PBE (216 sites) and PyCCE gives NV⁻ in diamond at (0, −1, 0)% strain, 3.5% ¹³C a contact coupling a of ¹³C at C1 of 119 MHz, a nuclear memories per centre of 1.22, a Ramsey time T2* of 0.440 µs and a Hahn-echo time T2 of 0.283 ms.